HSE06 on r2SCAN geometries gives a Zn atom (bonded to 4 O; 3.15 Å from the defect) at interstitial H (charge -1; as H on metal; nearest metals In at 1.8 Å, Ga at 2.8 Å, In at 3.1 Å, In at 3.1 Å and Zn at 3.2 Å) in low-density amorphous structure of InGaZnO4 at 4.75 grams per cubic centimetre (remark: such values missed their lab check; a learned potential made the glass; usually not the lowest form at this charge) a ⁶⁷Zn NMR quadrupolar coupling parameter C_Q of -18.8 MHz.